Simulation summary

formula & space group & system & theory & remark & result \\
\hline
W2Ni5Pt & P-4m2, No. 115 & widely separated impurity pair & r²SCAN+SOC & doubtful: the average over energy may be far from the value at the Fermi level itself, and can even change the other way & DOS within ~0.4 eV of E_F 0.358 states/eV per atom \\
TiNb2Ru4Al & R-3m, No. 166 & neutral C at an interstitial site, supercell size: 32 atoms & MS0 & - & DOS within ~0.4 eV of E_F 0.332 states/eV per atom \\
ZrSe2Br2 & P-1, No. 2 & 2D sheet, thickness 1 layer & r²SCAN+D3(BJ) & - & cleavage energy E_cl 0.24 J/m^2 \\
Bi2Se2Te & R3m & sheet, 2 layers & HSE06+D3 & - & average electron effective mass 0.12 mₑ \\
Na2CaPbCl6 & R3, No. 146 & S incorporated on the Cl sublattice (site 2 of 2), 1 of 18 replaced & SOGGA11 & doubtful: it includes the strain energy of another functional's geometry & energy of substitution 2.96 eV \\
UPdCu4 & F-43m & Ti substituting for U, 25% Ti & DFT (r2SCAN) & - & cell length a 6.911 angstrom; average of the 16 shortest interatomic distances from the doping site 2.865 angstrom; lattice volume change on a per-atom basis -2.719 % \\
La3TiAlS7 & P63, No. 173 & - & MACE-MPA-0 (machine-learned potential) & - & E_form -1.86 eV atom⁻¹ \\
Cd4Hg2S3Te3 & Cm, No. 8 & - & Stillinger-Weber (force field) & - & Hill-averaged shear modulus G_H 23.17 GPa; polycrystalline Young's modulus (Hill) 60.37 GPa; Hill-averaged Poisson ratio 0.303; v_L (polycrystal) 3.600 km/s; polycrystalline transverse sound velocity 1.914 km/s; Debye temperature derived from elastic moduli 207.0 K \\
(10-10)-oriented LaIrSn surface & P-62m, No. 189 & 12.9 Å thick layer & DFT (PBEsol) & - & DOS within ~0.2 eV of E_F 0.729 states/eV per atom \\
ZnCd3Hg2S4Se2 & P1, No. 1 & - & PBEsol+D3(BJ) & doubtful: it includes the strain energy of another functional's geometry & E_form -0.47 eV atom⁻¹ \\
YZnGa5 & P4/mmm, No. 123 & Sn incorporated on the Ga sublattice (11-fold site), 1 of 20 replaced & DFT (PBEsol) & - & energy of substitution 0.34 eV \\
NbTi2Se6 & C2/m, No. 12 & - & r²SCAN+rVV10 & - & mean Se–neighbor distance (3 nearest neighbors) 2.567 angstrom \\